Simulation summary

HISS predicts that a V_O–H complex near the m-HfO2(001)/a-SiO2 interface (interface 2, 0.5 Å deep in the monoclinic HfO2) (remark: one site in one model; shallow levels aren't counted; the passivant doesn't stay bonded at the defect; includes a wider rearrangement of the stack; its depth differs with its charge) has a stable charge state with the Fermi level at the VBM of monoclinic HfO2 of 3 e and a stable charge with the Fermi level at the CBM of monoclinic HfO2 of -1 e.